First-principles data

- InAgP2Se5S [P1, #1]: RS-DDH calculated band gap 1.71 eV